Calculated properties

| Formula | System | Functional | Remark | Direct MPE electron capture cross section at 300 K (initial charge 0) [cm²] |
|---|---|---|---|---|
| monoclinic hafnium oxide | Zr–H defect pair (Zr_Hf–H_i), net spin 1 μB at charge 0 and 0 μB at charge -1, in a metastable form at charge -1 | r2SCAN + one-dimensional multiphonon theory with HSE06 coupling | one charge is never the lowest (negative U); one charge would lose its carrier to a band; near or past the s-wave limit, so it only shows fast capture; such values missed their lab check badly, and real capture can be far faster | 4.6e-17 |